reaction of adsorbed CuCl with adsorbed B to give adsorbed Cu and adsorbed BCl on the (111) surface of copper / rev-vdW-DF2 (remark: this method puts whole depositions too far uphill) / ΔE<sub>r</sub> (each adsorbed species calculated separately): -0.99 eV
Mo(NH<sub>2</sub>)(HF)* → Mo(NH<sub>2</sub>)* + HF* on the Mo/N-terminated β-Mo<sub>2</sub>N(001) surface / rev-vdW-DF2 (remark: this method puts whole depositions too far uphill) / ΔE<sub>r</sub> (each adsorbed species calculated separately): 0.09 eV
bond-breaking step that turns adsorbed CH<sub>2</sub>CHCC into adsorbed CHCHCC plus hydrogen adatom on Al/Rh-terminated RhAl(110) / rev-vdW-DF2 (remark: not checked against measurements) / ΔE<sub>r</sub> (each adsorbed species calculated separately): -0.05 eV
reaction C<sub>2</sub>H<sub>4</sub>* + O* → CH<sub>2</sub>CH* + OH* on the Mo(110) surface / rev-vdW-DF2 (remark: not checked against measurements) / ΔE<sub>r</sub> (each adsorbed species calculated separately): 0.64 eV
W(110) (clean surface), reaction Hf(NO3)4 → HfN3O10* + O* + NO* (in which further bonds part too), lateral cell area: 1.13 nm² / r2SCAN+rVV10 (remark: not checked against measurements; other bonds change too) / reaction energy from the separated reactants to the adsorbed products: -11.21 eV
reaction Hdmap* → dmap* + H* on Si-terminated NiSi2(111), Hdmap: 1-dimethylamino-2-propanol, dmap: 1-dimethylamino-2-propoxide / rev-vdW-DF2 (remark: not checked against measurements) / ΔE<sub>r</sub> (each adsorbed species calculated separately): -1.11 eV
MgAl<sub>2</sub>O<sub>4</sub> (amorphous), reaction Mg-O + H2O → Mg-OH + H-O of one molecule with one Mg-O bond, a single bond of length 1.97 Å selected for low TS energy, target Mg bound to 5 O, departing O bound to 1 Al plus 2 Mg at 94° and 137° from the bond / PBE0-D3(BJ) on r2SCAN+rVV10 geometries (remark: the same calculation in r2SCAN+rVV10 missed its lab check on reaction energies; a learned potential made the glass; other bonds change too; the search is unsure in glasses with a metal; the molecule falls apart with no barrier; the attacked bond doesn't fully break) / net reaction energy E<sub>rxn</sub> (reference: molecule in vacuum and empty glass matrix, negative values favorable): -0.62 eV
the reaction Al(C2H5)3* + TiBr4* → Al(C2H5)3Br* + TiBr3* on Al-terminated γ-TiAl(110) / r2SCAN+rVV10//rev-vdW-DF2 (remark: this method puts whole depositions too far uphill; the energy of spin polarization is rev-vdW-DF2's; the slab's lower magnetic state isn't used) / ΔE<sub>r</sub> (each adsorbed species calculated separately): 0.56 eV